Calculated properties

orthorhombic Mg₃NiO₄ (Cmmm, No. 65)
functional: PET-OMat-S (machine-learned potential)
Debye temperature (elastic): 785.3 K

monoclinic Ag₆AlSn₃ (Cm, No. 8)
functional: PBEsol
formation energy per atom: 0.02 eV/atom

Ag2Ni (P-3m1)
functional: PET-OMat-S (machine-learned potential)
lowest q = 0 optical phonon frequency ν_opt (minus sign if imaginary): 66.15 cm^-1

monoclinic ordered Hf₀.₅Zr₀.₅SiO₄ (Cm, No. 8), on the lattice of HfZrTi2O8
functional: r²SCAN
⟨d_NN⟩: 1.760 Å
mean Si-site bond distance (CN = 6): 1.938 Å